| Compound | System | Functional | Remark | Energy of the transition state relative to the gas-phase reactant [eV] |
|---|---|---|---|---|
| N2H4* → 2 NH2* on I-precovered Mo(321) (6.3 I/nm²) | slab cell with a surface area of 1.11 nm² | r²SCAN+rVV10//rev-vdW-DF2 | the same calculation in rev-vdW-DF2 missed its lab check on clean surfaces' barriers; the barrier may be too high, as the path starts above the reactants' lowest state; any barrier to entering the layer is left out | -0.74 |
| N2H4* → NH2NH* + H* on Ru(0001) precovered with 2.0 CH2CHCHCH2/nm² | slab cell with a surface area of 1.02 nm² | optB88-vdW//rev-vdW-DF2 | the same calculation in rev-vdW-DF2 missed its lab check on clean surfaces' barriers; any barrier to entering the layer is left out | -0.40 |